crystal	symmetry	case	method	CBM depth below vacuum [eV]
CuPt-ordered InGaP2	R3m	(11-20) surface, 8.0 Å film	DFT-LDA	4.2